{"compound": "GaAl3P2Sb2", "space_group": "Cm", "system": "(010) surface, 6.2 Å film", "method": "HSE06 hybrid DFT", "CBM depth below vacuum [eV]": 4.82}
{"compound": "USb2O6", "space_group": "C2/m", "system": "sheet, 2 layers", "method": "rVV10", "CBM depth below vacuum [eV]": 4.51}
{"compound": "Ge3Se2Te", "space_group": "P21/m, monoclinic", "system": "(010) facet, 8.1 Å thick", "method": "HISS", "CBM depth below vacuum [eV]": 4.09}
{"compound": "HfVO4", "space_group": "C2/m, monoclinic", "system": "(100) facet, 12.1 Å thick", "method": "r2SCAN meta-GGA", "CBM depth below vacuum [eV]": 4.24}
{"compound": "Ba2MgB2S6", "space_group": "C2/m, monoclinic", "system": "(100) facet, 5.0 Å thick", "method": "MGGAC", "CBM depth below vacuum [eV]": 1.59}
{"compound": "CuAl2Se3I", "space_group": "Cm, monoclinic", "system": "(010) facet, 9.7 Å thick", "method": "DFT (PBEsol)", "remark": "doubtful: this method may have relaxed the cell to another structure than the given one", "CBM depth below vacuum [eV]": 4.69}
{"compound": "In3Al2P3Sb2", "space_group": "R3m", "system": "(11-20) surface, 8.4 Å film", "method": "AM05", "CBM depth below vacuum [eV]": 3.74}
{"compound": "Sr2CuCrO3S", "space_group": "P4/nmm, tetragonal", "system": "(100) facet, 9.7 Å thick", "method": "HSE06 hybrid DFT", "CBM depth below vacuum [eV]": 1.80}
{"compound": "MgTe", "space_group": "P42/mnm", "system": "(100) surface, 11.6 Å film", "method": "WC", "CBM depth below vacuum [eV]": 3.54}
{"compound": "InGa3AlP5", "space_group": "Imm2, orthorhombic", "system": "(100) facet, 7.8 Å thick", "method": "MS0", "CBM depth below vacuum [eV]": 4.09}
{"compound": "Ba2MgAl2As4", "space_group": "C2/m, monoclinic", "system": "(010) facet, 8.1 Å thick", "method": "HSE12", "CBM depth below vacuum [eV]": 2.87}
{"compound": "Rb2CuTaS4", "space_group": "Fddd, orthorhombic", "system": "(100) facet, 5.5 Å thick", "method": "HSE12s+SOC", "CBM depth below vacuum [eV]": 3.48}
{"compound": "CdCl2", "space_group": "R-3m, rhombohedral", "system": "two-dimensional crystal, 1 monolayer", "method": "r2SCAN meta-GGA", "CBM depth below vacuum [eV]": 3.68}
{"compound": "SrGeF6", "space_group": "R-3m", "system": "(11-20) surface, 3.6 Å film", "method": "HSEsol", "CBM depth below vacuum [eV]": 2.35}
{"compound": "BaSrBiAt", "space_group": "R3m, rhombohedral", "system": "(11-20) facet, 10.0 Å thick", "method": "DFT (PBEsol)", "CBM depth below vacuum [eV]": 2.79}
{"compound": "In2AlAs2Sb", "space_group": "Cm, monoclinic", "system": "(010) facet, 6.5 Å thick", "method": "TASK", "CBM depth below vacuum [eV]": 4.06}
{"compound": "Cd2Zn3S2Te3", "space_group": "R3m", "system": "(11-20) surface, 4.2 Å film", "method": "r2SCAN meta-GGA", "CBM depth below vacuum [eV]": 3.19}
{"compound": "alpha-OsP4", "space_group": "P21/c", "system": "(010) surface, 14.0 Å film", "method": "r2SCAN meta-GGA", "CBM depth below vacuum [eV]": 4.96}
{"compound": "LuBiO3", "space_group": "R3c, rhombohedral", "system": "(11-20) facet, 8.8 Å thick", "method": "DFT (PBEsol)", "CBM depth below vacuum [eV]": 3.26}
{"compound": "δ-Y4Zr3O12", "system": "(0001) facet, 8.8 Å thick", "method": "r2SCAN meta-GGA", "CBM depth below vacuum [eV]": 1.98}
{"compound": "SrMg2O3", "space_group": "Immm, orthorhombic", "system": "(100) facet, 10.0 Å thick", "method": "HSE06 hybrid DFT", "CBM depth below vacuum [eV]": 1.76}
{"compound": "SrScCuSSe2", "space_group": "Cmcm, orthorhombic", "system": "(110) facet, 11.2 Å thick", "method": "DFT (PBEsol)", "CBM depth below vacuum [eV]": 3.72}
{"compound": "Li2NbO3", "space_group": "C2/m, monoclinic", "system": "(010) facet, 8.8 Å thick", "method": "HSE06 hybrid DFT", "CBM depth below vacuum [eV]": 2.36}
{"compound": "Tl2PtCl6", "space_group": "Fm-3m, cubic", "system": "(111) facet, 11.2 Å thick", "method": "r2SCAN meta-GGA", "CBM depth below vacuum [eV]": 5.08}